First-principles data

DFT (PBE) gives the rock-salt lead selenide(001) surface (Fm-3m) (12.4 Å slab) a ⟨dNN⟩ of 2.892 angstrom, a height difference between the highest and lowest nuclei in the film of 9.248 angstrom and a shortest nearest-neighbor distance of 2.879 angstrom.